{"formula": "(-111)-oriented hydroxylated monoclinic HfO2 with 2.3 terminal OH per nm² and 2.3 bridging OH per nm²", "case": "one impact of a neutral 25 eV Ar atom, incident along the normal, aimed at a point 0.1 Å from the highest Hf atom, on a line that passes 1.78 Å from O 0.7 Å below the top and 0.10 Å from Hf 1.7 Å below the top, slab at 0 K, at the moment of the greatest force on the projectile", "xc": "RPBE on r2SCAN geometries", "remark": "not checked against measurements; one trajectory, not a mean", "E_pot relative to the resting slab plus the isolated projectile [eV]": 21.22}